Computed values

According to LC-ωPBE-D3(BJ)/SMD//B3LYP-D4, the aqueous cleavage of the Si-O bond of Si(OH)3-OAl(OH)3⁻ (a cluster model of a silicate of Al) by H3PO4 (3 further explicit waters, etchant at 1 mol/L, associative path) (remark: this method missed its lab check; includes the metal's uptake of water; the metal may hold too few waters; forms with a further bridge, which can be much lower, were left out) has a Gibbs free energy of the product complex relative to the separated reactants at 25 °C of -6.0 kJ/mol.
According to PBE0-D3(BJ)/SMD//B3LYP-D4, the aqueous cleavage of the Si-Si bond of Si(OSiH3)(SiH3)(OH)-SiH3 (a cluster model of silicon with oxygen) by OH⁻ (3 further explicit waters, etchant at 1 mol/L, associative path) (remark: this method missed its lab check) has a Gibbs free energy of the product complex relative to the separated reactants at 25 °C of -106.9 kJ/mol.